Calculated properties

SbGaSe2Te in #12, +3% biaxial strain in the (100) plane
functional: LDA
remark: doubtful
N(E) within ~0.2 eV of EF: 0.276 states/eV per atom

Cu6AlSn in #25
functional: SCAN
theoretical energy gap: 0.00 eV